First-principles data

| formula | space group | theory | remark | mixing energy relative to HfC and HfGe in the Fm3̄m structure [meV per atom] |
|---|---|---|---|---|
| Hf₄Ge₃C | Pm3̄m | GGA-PBEsol | doubtful: the cell and its end members may not have kept one structure | 318.2 |